Simulation summary

Si-site Sb (Sb_Si) (site 2 of 2) in silicon(IV) oxide (No. 9) (1 of 12 replaced) was studied in PBEsol, where its substitution energy equals 6.3 eV.

Pb substituting for Ir in B2 IrAl (Pm-3m) (1 in 16) was studied in LDA (remark: doubtful: it includes the strain energy of another functional's geometry), where its substitution energy equals 5.6 eV.

In-site Cd (Cd_In) in InSn (No. 187) (1 of 18 replaced) was studied in PET-OMAD-S (machine-learned potential), where its substitution energy equals 0.1 eV.

Within SOGGA11, B-site Ga (Ga_B) in Sc2Rh5ZnB2 (No. 127) (1 of 8 replaced) (remark: doubtful: it includes the strain energy of another functional's geometry) is found to have a substitution energy of 1.1 eV.